- NiV2Te6 (C2/m): r2SCAN+rVV10 log moment slope with log volume 1.90, hydrostatic bulk modulus 30.7 GPa